{"formula": "Si-transfer step from adsorbed SiOH to the Ru(101̄1) surface, SiOH* → OH* + Si*", "xc": "r2SCAN+rVV10//rev-vdW-DF2", "remark": "the same calculation in rev-vdW-DF2 missed its lab check", "ETS − EIS, with the adsorbed reactant as initial state [eV]": 1.33}
{"formula": "H-transfer step from adsorbed CH₃NH₂ to the Mo(111) surface, CH₃NH₂* → CH₃NH* + H*", "xc": "RPBE//rev-vdW-DF2", "ETS − EIS, with the adsorbed reactant as initial state [eV]": 0.97, "ETS − E(gas-phase reactant) [eV]": 0.25}